Hg4ZnSe4Te (Imm2)
functional: Stillinger-Weber (force field)
V/N: 28 Å³/atom

AlWO4 (C2/m), biaxial ε∥ = +0.5%, (010) plane
functional: DD-r2SCANH
calculated Eg (direct): 2.889 eV

Zn4PdIr2 (I4/mmm)
functional: HSE06 hybrid DFT
lowest zone-center optical phonon frequency (negative if imaginary): 54.57 cm⁻¹

Pt3Se2 (R32)
functional: MACE-MPA-0 (machine-learned potential)
remark: without LO-TO splitting
highest optical phonon frequency at Γ: 155 cm⁻¹